Cs3Li3BiSb in R3m was studied in DFT (r2SCAN), where its magnetic moment equals 0.00 μB per atom.